Calculations on Ga_Si-Cl_C in 4H-silicon carbide (4H polytype, charge -1, spin 1/2, on the hexagonal site of C and the hexagonal site of Si, about C1 symmetry, nucleus: Cl with 2 Si at 2.15 to 2.45 Å and 1 Ga at 2.32 Å, part of the defect, 2.45 Å from the atom with the most spin) with HSE (remark: the isotropic part lacks core polarization; in a test radical the isotropic part was over 25% off the all-electron value) yield a smallest-magnitude principal value of the ³⁵Cl hyperfine tensor of 15.2 MHz, a principal component of A(³⁵Cl) with the second-largest magnitude of 15.8 MHz and a chlorine-35 hyperfine interaction principal value of greatest magnitude of 23.6 MHz.